DFT results

CH$_{2}$CHCH$_{2}$ on Si-terminated MnP-type RhSi(011) (cell axes b < a < c) pre-covered with 6.3 Cl/nm², 1.58 nm² cell
functional: rev-vdW-DF2
nearest surface Rh distance from adsorbate C: 2.44 angstrom
nearest surface Si distance from adsorbate C: 1.94 angstrom
longest intra-adsorbate C-H bond length: 1.10 angstrom
maximum C-C bond length within the adsorbate: 1.47 angstrom

OH⁻ attack on a SiF$_{3}$-OSi(OH)$_{3}$ cluster representing SiO$_{2}$ with Si–O bond rupture in aqueous medium, no further explicit waters, etchant at 1 mol/L, associative path
functional: LC-ωPBE-D3(BJ)/SMD//B3LYP-D4
remark: this method missed its lab check; with so few waters the separated reactants lie too high, so the etchant seems too reactive
complexation free energy at 25 °C (reactant complex minus separated reactants): -61.2 kJ/mol
ΔG$_{TS1}$ referenced to the separate reactants (Si–O bond making and H transfer, T = 25 °C): -53.0 kJ/mol
G(adduct intermediate) − G(separated reactants) at 25 °C: -134.7 kJ/mol
ΔG(separated reactants → TS2) for Si–O bond cleavage with transfer of hydrogen at 25 °C: -43.0 kJ/mol
Gibbs free energy of the product complex relative to the separated reactants at 25 °C: -91.9 kJ/mol

fluorinated β-Ga2O3(010), with 11.6 F per nm², ligand transfer F* + SiHCl(CH3)2 → H* + SiFCl(CH3)2, which hands H to a top Ga atom (originally bonded to 3 F and 2 O), 1.37 nm² cell
functional: RPBE//r²SCAN+rVV10
remark: not checked against measurements; the surface is metastable, as it has a lower form
ΔE$_{min}$ of the bound states found relative to the separated reactants: -1.03 eV
reaction energy from the strongest-bound state located to the separated products: -0.03 eV

the reaction cyclo[CH(O)CHCHCHCHCH]* → C6H6* + O* on W(110)
functional: harmonic transition-state theory on optB88-vdW//rev-vdW-DF2
remark: the same calculation in rev-vdW-DF2 missed its lab check on barriers
lg(k$_{fwd}$/s⁻¹) at 200 °C: 11.6
lg(k$_{fwd}$/s⁻¹) at 300 °C: 12.0
lg(k$_{fwd}$/s⁻¹) at 400 °C: 12.2
log10 of the backward rate constant in site⁻¹ s⁻¹ at 300 °C and unit coverages: -5.4

MgO [Fm-3m], B on O's site, neutral, 3 unpaired electrons, 1e20 defects/cm³
functional: HSE06 (partly with r²SCAN force constants) + T-matrix and Boltzmann transport
remark: the same calculation in r2SCAN missed its lab check; leaves out scattering by the defect's spin or reorientation
mean defect-induced phonon scattering rate at 2 THz: 0.078 ns⁻¹
mean defect-induced phonon scattering rate at 3 THz: 0.49 ns⁻¹
mean defect-induced phonon scattering rate at 4 THz: 2.0 ns⁻¹
mean defect-induced phonon scattering rate at 6 THz: 18 ns⁻¹
mean defect-induced phonon scattering rate at 8 THz: 140 ns⁻¹
mean defect-induced phonon scattering rate at 12 THz: 140 ns⁻¹

free-standing (110) slab of zinc blende (F-43m) GaN, 10 cation layers thick, indexed on a 4.5 × 4.5 × 4.5 Å cell, 2×2 cell, with 3 H2O taken up on each face per 57 Å² cell
functional: r²SCAN+rVV10
remark: not checked against measurements
cation-plane spacing d(1–2), numbered from the outermost plane, mean of top and bottom: 1.668 angstrom
cation-plane spacing d(2–3), numbered from the outermost plane, mean of top and bottom: 1.555 angstrom
cation-plane spacing d(3–4), numbered from the outermost plane, mean of top and bottom: 1.606 angstrom
cation-plane spacing d(4–5), numbered from the outermost plane, mean of top and bottom: 1.580 angstrom
cation-plane spacing d(5–6), numbered from the outermost plane, mean of top and bottom: 1.597 angstrom

cubic Mo$_{3}$Al [Pm-3n, No. 223], Cr3Si-type structure, in tension along [100], other stresses relaxed
functional: r²SCAN
strain energy at 1% tensile strain: 1.8 meV/atom
strain energy at 2.5% tensile strain: 10.8 meV/atom
strain energy at 5% tensile strain: 41.0 meV/atom
strain energy at 7.5% tensile strain: 87.4 meV/atom
strain energy at 10% tensile strain: 147.0 meV/atom
strain energy at 12.5% tensile strain: 217.1 meV/atom

orthorhombic IrSi [Pnma, No. 62], I at a vacancy trap on the Si sublattice, I next to 6 Ir and 4 Si
functional: r²SCAN+rVV10 on rescaled r²SCAN geometries
remark: not checked against measurements; the lowest interstitial has a host atom off its site, which may take a high barrier to reach; the small cell strains the interstitial, raising its energy
binding energy E$_{b}$ between the vacancy and the I interstitial (zero-point vibrations omitted, positive if binding is favourable): 5.40 eV
E$_{b}$(I–vacancy) for interstitial I (positive = bound, incl. r²SCAN ZPE): 5.40 eV

Ge-Ge bond cleavage in GeH$_{2}$(GeH$_{3}$)-GeH$_{3}$ (a cluster model of germanium) by OH⁻ in aqueous solution, no further explicit waters, etchant at 1 mol/L, associative path
functional: ωB97M-V/C-PCM//B3LYP-D4
remark: this method missed its lab check; the change with temperature is unreliable; with so few waters the barrier may be far off; ωB97M-V's barriers for Ge and SiGe are far above those from measured etch rates
log10 of the Eyring rate constant per bond (s⁻¹) at 80 °C and 1 M etchant: 5.3

pristine NiSi(010) in the Pnma setting with b as the smallest lattice parameter, O atom (bonded to C; O-C 1.16 Å; one of 3 alike) of intact adsorbed Ni(CO)4, coverage 0.89 per nm²
functional: r²SCAN ΔSCF on r²SCAN+rVV10 geometries
remark: its lab check passed, but had no case like this; the thin slab distorts; the surface is metastable, as it has a lower form; partly dissociated, with a bond stretched by over 18%; at best metastable, as a reacted form is lower
O 1s binding energy (referenced to the Fermi level, calibrated to one measured line): 531.95 eV

In$_{2}$O$_{3}$ (amorphous), O atom (bonded to 4 In; 3.04 Å from the defect) at an O vacancy (charge +2; the missing O was bonded to 3 In; nearest metals In at 2.3 Å, In at 2.3 Å, In at 2.6 Å, In at 3.0 Å and In at 3.5 Å)
functional: LAK on r²SCAN geometries
remark: such values missed their lab check; a learned potential made the glass; includes a lasting rearrangement of the glass
NQCC C_Q for ¹⁷O: 1.96 MHz

4H-SiC [P63mc], Mg on Si's site next to P on C's site, 4H polytype, charge 0, spin 1/2, on the quasi-cubic site of C and the quasi-cubic site of Si, about Cs symmetry, nucleus: Si with 4 C at 1.87 to 1.91 Å, 1.88 Å from the atom with the most spin
functional: DD-PBE0 on HSE06 geometries
integrated spin magnetization in the atom's Voronoi volume: 0.009 electrons

rutile SnO$_{2}$ [P4$_{2}$/mnm, No. 136], Cd dopant on a Sn site ($\mathrm{Cd_{Sn}}$), charge -1, spin 1/2, about C2h symmetry, nucleus: Cd with 6 O at 2.15 to 2.23 Å, part of the defect, 2.15 Å from the atom with the most spin
functional: HSE06
integrated spin magnetization in the atom's Voronoi volume: 0.144 electrons
s-projected spin magnetization within the atom's PAW sphere: -0.018 electrons
p contribution to the site's PAW-sphere spin magnetisation: -0.019 electrons
d contribution to the site's PAW-sphere spin magnetisation: 0.172 electrons

wurtzite AlN [P63mc], Mg on Al's site next to Si on Al's site, charge +1, spin 1/2, about C1 symmetry, nucleus: Al with 4 N at 1.86 to 1.91 Å, 1.91 Å from the atom with the most spin
functional: PBEsol on HSE06 geometries
quadrupole coupling constant C$_{Q}$(²⁷Al): 4.42 MHz
integrated spin magnetization in the atom's Voronoi volume: 0.000 electrons

ZnF$_{2}$(110) with one added ZnF$_{2}$ unit, ligand transfer F* + BCl3 → Cl* + BFCl2, which hands Cl to the added Zn atom (originally bonded to 5 F), 1.65 nm² cell
functional: HSE06-D3(BJ)//r²SCAN+rVV10
remark: r2SCAN+rVV10 missed its lab check on barriers
activation energy E$_{a}$, referenced to the adsorbed state: 0.18 eV
energy of the TS referenced to the separated reactants: -1.36 eV
activation energy of the reverse reaction, measured from the adsorbed products: 0.12 eV

cubic Y2O3, yttrium-site manganese, on Y bonded to 6 O at 2.28 Å on average, magnetization 4 μB per cell at charge +2 and 3 μB per cell at charge +1
functional: HSE06 + one-dimensional multiphonon theory
remark: the same atoms are lower as another defect; the host also self-traps holes; such values missed their lab check badly, and real capture can be far faster
direct multiphonon-emission cross section for valence-band hole capture at 300 K, q = +1: 7.2e-22 cm²
direct multiphonon-emission cross section for valence-band hole capture at 450 K, q = +1: 1.7e-20 cm²
hole trapping coefficient at 300 K via direct multiphonon emission, trap charge state +1 prior to capture: 5e-15 cm³/s
local Arrhenius activation energy of the cross-section for capturing a hole at charge +1, near 300 K: 0.23 eV